DFT results

- amorphous TiO2 with 4.1 OH per nm², TiCl4 adsorbed on a full inhibitor layer of (dimethylamino)trimethylsilane (bound by SiMe3(NMe2) + H* → SiC3H9* + C2H7N; 3.4 per nm²), 1.46 nm² cell, gas at 10 Pa: transition-state theory on r2SCAN+rVV10 (remark: not checked against measurements; one patch of a glass that a learned potential made; with estimated vibrations) log10 of the equilibrium fractional coverage by the intact molecule, ignoring reactions (250 °C) -3.6
- clean W(110), reaction HfCp(NMe2)3 → C11H22HfN3* + H* (by C-H scission; HfCp(NMe2)3 = (cyclopentadienyl)tris(dimethylamido)hafnium) at a full inhibitor layer of (dimethylamino)dimethyl(octyl)silane (bound by SiMe2(nOct)(NMe2) → SiC11H26N* + CH3*; 1.3 per nm²), 1.48 nm² supercell, gas pressure 10 Pa: transition-state theory on r2SCAN+rVV10 (remark: not checked against measurements; an unconfirmed saddle; with estimated vibrations) Arrhenius activation energy of the reaction from the adsorbed state (250 °C) 1.10 eV, log10 of the prefactor of the reaction from the adsorbed state in s⁻¹ (250 °C) 8.2, log10 of the rate constant of the reaction from the adsorbed state in s⁻¹ (250 °C) -2.4, log10 of the reverse rate constant in s⁻¹ (250 °C) 6.8, log10 of the reaction probability per collision (250 °C) -13.4
- amorphous SiO2 with 4.1 OH per nm², reaction O-[C3H9Si]* + GaMe3 → O-GaMe2* + [C3H9Si]Me (GaMe3 = trimethylgallium) at a full inhibitor layer of (dimethylamino)trimethylsilane (bound by SiMe3(NMe2) + H* → SiC3H9* + C2H7N; 2.8 per nm²), less one molecule per cell,, 1.45 nm² cell: r2SCAN+rVV10 (remark: not checked against measurements; includes a rearrangement of the surface; one patch of a glass that a learned potential made; the slab has a lower form) reaction energy (from the separated reactants to the adsorbed products) -0.22 eV, reaction energy (from the separated reactants to the separated products) -0.05 eV
- hydroxylated monoclinic ZrO2(-111), with 4.5 bridging OH per nm², carrying the product of Ru(C6H6)(chd) → Ru(C6H6)* + chd, reaction Ru(C6H6)* + H2 → Ru(H2)* + C6H6 (with the co-reactant's H-H bond parted), 1.33 nm² cell: rev-vdW-DF2//r2SCAN+rVV10 (remark: not checked against measurements; a lower path may exist) activation barrier (from the adsorbed state) 0.75 eV, transition-state energy (relative to the separated reactants) 0.62 eV
- (1̄11) facet of monoclinic HfO₂ bearing 2.3 terminal and 2.3 bridging hydroxyl (OH) groups per square nanometer, reaction O-H* + Ru(EtCp)2 → O-Ru(EtCp)* + EtCpH (Ru(EtCp)2 = bis(ethylcyclopentadienyl)ruthenium), 1.31 nm² supercell, gas pressure 10 Pa: transition-state theory on optB88-vdW//r2SCAN+rVV10 (remark: r2SCAN+rVV10 missed its lab check on sticking probabilities) Arrhenius activation energy of the reaction from the adsorbed state (250 °C) 1.76 eV, log10 of the rate constant of the reaction from the adsorbed state in s⁻¹ (250 °C) -4.3, log10 of the reverse rate constant in s⁻¹ (250 °C) 8.3, log10 of the reaction probability per collision (250 °C) -13.1
- amorphous Al₂O₃ film surface with an areal OH density of 7.2/nm², diethylzinc adsorbed on a full inhibitor layer of aniline (bound by aniline + OH* → C6H6N* + H2O; 4.5 per nm²), simulation cell cross-section 1.11 nm²: transition-state theory on HSE06-D3(BJ)//r2SCAN+rVV10 (remark: not checked against measurements; one patch of a glass that a learned potential made; the slab has a lower form; with estimated vibrations) log10 of the rate constant of molecular desorption in s⁻¹ (150 °C) 12.3
- hydroxylated wurtzite ZnO(0001), with 5.6 bridging OH per nm², reaction [C6H6N]* + HfCl4 → Cl* + [C6H6N]HfCl3 at a full inhibitor layer of aniline (bound by aniline + OH* → C6H6N* + H2O; 4.9 per nm²), less one molecule per cell,, 1.44 nm² cell, gas at 10 Pa: transition-state theory on optB88-vdW//r2SCAN+rVV10 (remark: not checked against measurements; from a constrained structure, not a true saddle; the constraint may raise the top; the polar slab has an unscreened field; with estimated vibrations) log10 of the rate constant of the reaction from the adsorbed state in s⁻¹ (250 °C) -0.9
- wurtzite-type CoO(0001) surface with a bridging OH coverage of 5.7 nm⁻² (model of the native oxide of Co), reaction C3H9OSi* + H* → C3H10OSi at a full inhibitor layer of (dimethylamino)trimethylsilane (bound by SiMe3(NMe2) + H* → SiC3H9* + C2H7N; 2.8 per nm²), simulation cell cross-section 1.40 nm²: r2SCAN+rVV10 (remark: the saddle may be that of another motion) H-O distance at the transition state (a bond that the reaction forms) 0.97 Å, O-H distance at the transition state (a bond that the reaction breaks) 3.23 Å, O-Co distance at the transition state (a bond that the reaction breaks, shortest of 3) 2.13 Å, O-Co distance at the transition state (a bond that the reaction breaks, longest of 3) 4.10 Å, lower bound on the transition state's imaginary frequency 171 cm-1, zero-point correction to the activation barrier -0.02 eV
- clean (110)-oriented NiAl surface, reaction Hf(OtBu)4 → C16H35HfO4* + H* (by C-H scission; Hf(OtBu)4 = tetrakis(tert-butoxo)hafnium), simulation cell cross-section 0.92 nm²: optB88-vdW//r2SCAN+rVV10 (remark: r2SCAN+rVV10 missed its lab check on barriers; crowded by its periodic images) activation barrier (from the adsorbed state) 1.12 eV, transition-state energy (relative to the separated reactants) -0.98 eV
- clean Cu(111), SiH3(NSi2H6) adsorbed on a full inhibitor layer of butanethiol (bound by BuSH → C4H9S* + ½ H2; 6.1 per nm²), simulation cell cross-section 1.48 nm²: optB88-vdW//r2SCAN+rVV10 (remark: not checked against measurements) molecular adsorption energy (negative if bound) -0.49 eV
- 4H-SiC(0001), with one OH on each top Si atom, bis(ethylbenzene)molybdenum adsorbed, 0.98 nm² cell: r2SCAN+rVV10 (remark: not checked against measurements; an electron probably moves on adsorption; on the hexagonally stacked one of this polytype's two terraces) molecular adsorption energy (negative if bound) -0.91 eV
- clean (100)-oriented TiN surface, reaction C2F3O2* → CF3* + CO2 at a full inhibitor layer of CF3COOH (bound by CF3COOH → C2O2F3* + ½ H2; 5.6 per nm²), simulation cell cross-section 1.78 nm²: transition-state theory on rev-vdW-DF2//r2SCAN+rVV10 (remark: r2SCAN+rVV10 missed its lab check on layers' densities and losses; a higher saddle may lie on the way; with estimated vibrations) Arrhenius activation energy of the forward reaction (250 °C) 2.93 eV, log10 of the rate constant of the forward reaction in s⁻¹ (250 °C) -15.0, log10 of the reverse rate constant in s⁻¹ (250 °C) 3.1